Simulation summary

compound & space group & case & theory & remark & Franck–Condon shift dFC in charge state 0, from the geometry of charge state -1 [eV] & S (q = 0, from the q = -1 geometry) \\
\hline
wurtzite GaN & P6₃mc, #186 & Li_Ga–Hᵢ pair, total magnetic moment 1 μB for q = 0 and 0 μB for q = -1 & HSE06 hybrid DFT & from an extrapolated curve; such values missed their lab check & 0.48 & 12 \\